* α-cristobalite SiO2(101) with 4.9 single silanols per nm², reaction O-SiH2(NHtBu)* + NH2 → O-SiH(NHtBu)* + NH3 (hydrogen abstraction by a radical; following O-H* + SiH2(NHtBu)2 → O-SiH2(NHtBu)* + tBuNH2; the grafted Si is bonded to one O of the surface), 1.63 nm² cell: transition-state theory on HSE06-D3(BJ)//r2SCAN+rVV10 (remark: not checked against measurements; depends by tenths of an eV on whether the radical is hydrogen-bonded; depends on whether the radical takes a hydrogen bond) log10 of the pseudo-first-order rate constant (s⁻¹) for reaction of a free site with the gas at 1 Torr and 100 °C 4.1, log10 of the pseudo-first-order rate constant (s⁻¹) for reaction of a free site with the gas at 1 Torr and 200 °C 4.1, log10 of the pseudo-first-order rate constant (s⁻¹) for reaction of a free site with the gas at 1 Torr and 300 °C 4.0, log10 of the pseudo-first-order rate constant (s⁻¹) for reaction of a free site with the gas at 1 Torr and 400 °C 4.0, log10(kf/s⁻¹) at 100 °C starting from the adsorbed pre-reaction complex 8.2, log10(kf/s⁻¹) at 200 °C starting from the adsorbed pre-reaction complex 9.3